Calculated properties

We ran DFT-PBEsol on Ni2V3 in I4/mmm and found that its D(E) averaged from about 0.2 eV below to about 0.2 eV above E_F is 0.913 states/eV per atom, its c11 is 384.2 GPa, its c12 is 120.6 GPa, its c13 is 148.5 GPa, its c33 is 388.6 GPa and its c44 is 106.2 GPa.
When AuPdRhZr in Pmmm (ε_[010] = +1.6%, uniaxial) is calculated with DFT (LDA), the D(E) averaged from about 0.2 eV below to about 0.2 eV above E_F is 0.189 states/eV per atom, the mean magnitude of the group velocity on the Fermi surface is 3.753 10⁵ m/s, the strain-induced change in total energy is 2.428 meV/atom and the σ (uniaxial, tension positive) is 3.247 GPa.
When Au2CoIn2 in P3m1 is calculated with WC, the D(E) averaged from about 0.2 eV below to about 0.2 eV above E_F is 0.757 states/eV per atom, the spin polarization near E_F is -46.45 % and the largest atomic spin magnetic moment is 1.102 μB.
When AlSnSe3 in P-31m (on the lattice of InSnSe3) is calculated with rVV10, the D(E) averaged from about 0.2 eV below to about 0.2 eV above E_F is 0.128 states/eV per atom.
We ran DFT (LDA) on AgAl4LaMg in P4/mmm (keeping the LaAgMgIn4 lattice) and found that its D(E) averaged from about 0.2 eV below to about 0.2 eV above E_F is 0.457 states/eV per atom.
When rock-salt CZr in Fm-3m ((110) in-plane biaxial strain of +3%) is calculated with hybrid DFT (HSE06), the D(E) averaged from about 0.2 eV below to about 0.2 eV above E_F is 0.105 states/eV per atom, the strain-induced change in total energy is 37.11 meV/atom and the mean biaxial stress (tension positive) is 14.60 GPa.
When S4Se2V2Zr in P-3m1 is calculated with rVV10, the D(E) averaged from about 0.2 eV below to about 0.2 eV above E_F is 0.427 states/eV per atom, the spin polarization near E_F is 80.64 % and the largest atomic spin magnetic moment is 1.115 μB.
When CuHfTi in P4/mmm is calculated with DFT (r2SCAN) (remark: doubtful: the average over energy may be far from the value at the Fermi level itself, and can even change the other way), the D(E) averaged from about 0.2 eV below to about 0.2 eV above E_F is 0.503 states/eV per atom.
We ran DFT (r2SCAN) on Hf2Ti2GeSi in P4mm and found that its D(E) averaged from about 0.2 eV below to about 0.2 eV above E_F is 0.769 states/eV per atom.
We ran r²SCAN+SOC on CuGe2PtSr in I-4m2 and found that its D(E) averaged from about 0.2 eV below to about 0.2 eV above E_F is 0.454 states/eV per atom.
We ran DFT-PBEsol on IrLaPt in Imma and found that its D(E) averaged from about 0.2 eV below to about 0.2 eV above E_F is 0.660 states/eV per atom, its G_H is 73.32 GPa, its isotropic Young's modulus in the Voigt–Reuss–Hill (VRH) scheme is 193.8 GPa, its polarization-averaged intraband plasma energy is 3.766 eV, its directionally averaged resistivity–mean free path product is 14.38 10⁻¹⁶ Ω m² and its Poisson's ratio (Hill) is 0.321.
We ran DFT (r2SCAN) on full-Heusler Co2FeGa (ε_[111] = +0.75%, uniaxial) and found that its D(E) averaged from about 0.2 eV below to about 0.2 eV above E_F is 0.410 states/eV per atom, its mean magnitude of the group velocity on the Fermi surface is 4.807 10⁵ m/s, its spin polarization near E_F is -10.19 %, its largest atomic spin magnetic moment is 2.965 μB, its strain-induced change in total energy is 0.720 meV/atom and its σ (uniaxial, tension positive) is 2.558 GPa.